formula, symmetry, system, method, remark, defect formation enthalpy ΔHf [eV]
SnPbSi10Ge12, "P1, no. 1", "V(Ge)^{0} defect (site 6 of 12), 24-atom cell, from the pure elements", GGA-PBEsol, doubtful: it includes the strain energy of another functional's geometry, 2.2
2H-MoTe2, -, "V(Mo)^{0} defect, 24-atom cell, Te-rich", MS2, doubtful: it includes the strain energy of another functional's geometry, 2.4
Y3GaAlN5, Cm, "neutral Y vacancy (site 3 of 3), 30-atom cell, from the pure elements", vdW-DF-cx, doubtful: it includes the strain energy of another functional's geometry, 8.1
Nb2V2CN3, "Imm2, no. 44", "Nb(V)^{0} defect, 32-atom cell, from the pure elements", SevenNet-0 (machine-learned potential), -, 0.5
Ba2CaPbNb4O12, "Fmmm, no. 69", "Pb(Ba)^{0} defect, 40-atom cell, from the pure elements", r²SCAN, -, 4.6
SnSiO4, "Pc, no. 7", "O(i)^{0} defect, 24-atom cell, from the pure elements", r²SCAN, -, 1.4
rutile RuO2, -, "H(i)^{0} defect, 24-atom cell, O-rich", GGA-PBEsol, -, -0.2
ThTiB4, Cmmm, "neutral Th vacancy, 24-atom cell, from the pure elements", r2SCAN+SOC, doubtful: it includes the strain energy of another functional's geometry, 5.8
InAlSb2, "I-42d, no. 122", "V(In)^{0} defect, 32-atom cell, from the pure elements", PBE+D3(BJ), doubtful, 2.4
calcite-type GaBO3, -, "H(i)^{0} defect, 40-atom cell, from the pure elements", GGA-PBEsol, -, 2.9
TiSSe, -, "V(Se)^{0} defect in a sheet, 36-atom cell, from the pure elements", GGA-PBEsol, doubtful, 1.5
WO3, P4/nmm, "neutral W vacancy, 32-atom cell, W-rich", r²SCAN, -, 18.7